Calculated properties

| Compound | Case | Theory | Remark | Result |
|---|---|---|---|---|
| aqueous Si(OH)2F-OSiH3 + HF2⁻ reaction (Si–O cleavage, SiO2 cluster model) | 1 M etchant, no further explicit water, associative path | PBE0-D3(BJ)/SMD//B3LYP-D4 | this method missed its lab check; with so few waters the barrier may be far off | Gibbs energy barrier at 25 °C (largest rise from the reactants or any minimum reached first) 41.0 kJ/mol; log10 of the Eyring rate per bond in s⁻¹ (25 °C, 1 mol/L of etchant) 5.6 |
| a-SiCN:H with 21 at.% H (modeled as Si46N32C26H28) | one CH4 molecule, at one cell's bottleneck, in a ring of 9 Si, 4 C and 5 N atoms, centred 1.18 Å from the nearest atom of the undisturbed glass, closest contact H to H 1.65 Å | rev-vdW-DF2 on r2SCAN+rVV10 geometries | not checked against measurements; the glass is a bond-switching model; for the intact gas, which may also react with the glass | barrier to permeation (highest point of the easiest path through the glass, relative to the free gas) 3.05 eV; barrier to diffusion (highest point of the easiest path through the glass, relative to the lowest site) 2.75 eV |